Simulation summary

When an O atom (bonded to 1 In, 1 Ga and 1 Zn; 3.21 Å from the defect) at an O vacancy holding one H (charge +1; as H on metal; the missing O was bonded to 2 Ga and 1 Zn; nearest metals Ga at 1.8 Å, Zn at 2.0 Å, Ga at 2.8 Å, Zn at 3.2 Å and In at 3.3 Å) in am-InGaZnO4 is calculated with r²SCAN (remark: such values missed their lab check; a learned potential made the glass), the electric quadrupole coupling constant C_Q of the O-17 nucleus is 3.81 MHz and the electric-field-gradient (EFG) asymmetry η is 0.51.